Calculated properties

hexagonal RhB by r²SCAN (remark: without LO-TO splitting) -> highest-frequency Γ mode without LO–TO splitting 566 cm^-1
NaInSnF6 in P312 by r²SCAN+SOC -> mh* (harmonic average over directions) 1.550 m_0
Al4AsBi3 in Pmm2, orthorhombic by GGA-PBEsol (remark: without LO-TO splitting) -> highest-frequency Γ mode without LO–TO splitting 328 cm^-1
L21 ZrPd2Sn by r²SCAN -> lowest optical-branch frequency at the BZ center (negative for an imaginary mode) 83.31 cm^-1
SrCdBiF in P4/nmm, tetragonal, uniaxially strained by -2% along [110] by r²SCAN+D3(BJ)-ATM -> elastic strain energy 1.433 meV atom⁻¹, uniaxial stress σ (positive in tension) -0.957 GPa
AuHg2AlS4 in I-42m, tetragonal by PET-OMat-S+D3(BJ) (machine-learned potential) -> formation energy -0.43 eV per atom
CuSiO3 in Pmma, orthorhombic by LDA (remark: not the ground state) -> maximum local spin moment 0.645 μB
YCu5Te in P4/mmm, tetragonal by HISS -> electronic DOS in a window of about ±0.2 eV centered on the Fermi energy 0.367 states/eV per atom
Nb2VRh in P4/mmm, tetragonal by HSE06 (remark: doubtful: it includes the strain energy of another functional's geometry) -> formation energy -0.35 eV per atom
Sr2Hg4AlInSi2 in C2 by HSE06 -> electronic DOS in a window of about ±0.2 eV centered on the Fermi energy 0.199 states/eV per atom
Ta in Pm-3n by r²SCAN -> electron-phonon interaction constant lambda 0.393, electron mean free path at 300 K 3.372 nm; vs experiment: Ta (Im-3m): electron–phonon coupling constant 0.69 (empirical, from tunnelling, Tc and specific heat)
Co7Al in Fm-3m, cubic by rMS-RPBEl -> electronic DOS in a window of about ±0.2 eV centered on the Fermi energy 0.631 states/eV per atom, spin polarization around the Fermi energy -35.34 %, maximum local spin moment 1.638 μB
Cs2TlCl3 in Immm by r²SCAN -> CBM effective mass 0.72 m_0
Ti2Pt2Cu2InAl in P-4m2 by HSE06 -> V/N 15.0 Å³ per atom
ordered Sr0.5Ca0.5I2 in P2/m, monoclinic, -2% (100) biaxial strain by rVV10 -> V/N 41.5 Å³ per atom
CaMgAu2Ga in F222, orthorhombic by HSE06 -> V/N 21.5 Å³ per atom